{"compound": "BiSbSe3", "space_group": "R3m", "method": "PET-OMAD-S (machine-learned potential)", "cell volume per atom [Å^3/atom]": 25.6}
{"compound": "Sc4CN3", "space_group": "Pm-3m", "method": "GGA-PBEsol", "bulk modulus B0 [GPa]": 199}
{"compound": "Au2PbSb2", "space_group": "Cmcm, No. 63", "method": "GGA-PBE", "min. optical phonon freq. at Γ (imag. as negative) [cm⁻¹]": -37.76}
{"compound": "Al8Fe4Th", "space_group": "I4/mmm, No. 139", "system": "under uniaxial strain of -0.75% in the [110] direction", "method": "MACE-MPA-0 (machine-learned potential)", "E(ε) − E(0) [meV/atom]": 0.428, "longitudinal stress in uniaxial tension (+) or compression (−) [GPa]": -1.214}
{"compound": "Br3KNa", "space_group": "R-3c, No. 167", "method": "PET-OMat-S (machine-learned potential)", "formation energy per atom [eV atom⁻¹]": -1.28}
{"compound": "lonsdaleite (C)", "space_group": "P6_3/mmc, No. 194", "method": "DFT-LDA", "min. optical phonon freq. at Γ (imag. as negative) [cm⁻¹]": 528.5}
{"compound": "LiAsBr4", "space_group": "C2/m", "method": "MACE-MPA-0+D3(BJ) (machine-learned potential)", "remark": "without LO-TO splitting", "top zone-centre optical mode [cm⁻¹]": 296}
{"compound": "GeO2", "space_group": "C222_1, No. 20", "system": "(001) in-plane biaxial strain of +1%", "method": "GGA-PBEsol", "CBM effective mass [m₀]": 0.49}